We ran HSE06 on r2SCAN geometries on AlAs (F-43m) with a substitutional germanium concentration of 1.4×10²¹ cm⁻³ (6.25% of the aluminum sublattice) (periodic array of neutral dopants, at the undoped r2SCAN lattice, no spin-orbit coupling) (remark: not checked against measurements) and found that its share of the conduction band edge on Ge is 6.5 % and its spin splitting of the conduction band edge (minority minus majority) is 0.052 eV.
We ran LAK on r2SCAN geometries on F-43m AlAs containing 3.4×10²⁰ cm⁻³ of Ge_Al defects (1.56% of Al sites) (periodic array of neutral dopants, at the undoped r2SCAN lattice, no spin-orbit coupling) (remark: not checked against measurements) and found that its share of the conduction band edge on Ge is 2.2 % and its spin splitting of the conduction band edge (minority minus majority) is 0.012 eV.